AM05+SOC gives BaCa2Mg in No. 225 (remark: doubtful) a mean Fermi velocity of 3.353 10⁵ m/s.
r²SCAN predicts that V2MoCu in No. 225 (remark: doubtful) has a mean Fermi velocity of 2.372 10⁵ m/s.